{"compound": "3C-carborundum", "system": "manganese incorporated on the silicon sublattice, 3C polytype, charge 0, spin 3/2, about Cs symmetry, nucleus: Si with 4 C at 1.87 to 1.89 Å, 3.12 Å from the atom with the most spin, mean of 2 alike", "method": "r²SCAN on HSE06 geometries", "remark": "the isotropic part lacks core polarization", "isotropic hyperfine interaction with the ²⁹Si nucleus [MHz]": -14.8, "axial spin-dipolar term b of the ²⁹Si A-tensor (A∥ = a_iso + 2b) [MHz]": -1.00}
{"compound": "c-elemental silicon", "system": "rhodium interstitial, charge +1, spin 1, about Td symmetry, nucleus: Si with 4 Si at 2.35 Å, 4.75 Å from the atom with the most spin, mean of 4 alike", "method": "DD-PBE0 on HSE06 geometries", "remark": "the isotropic part lacks core polarization", "isotropic hyperfine interaction with the ²⁹Si nucleus [MHz]": 0.95, "axial spin-dipolar term b of the ²⁹Si A-tensor (A∥ = a_iso + 2b) [MHz]": -0.03}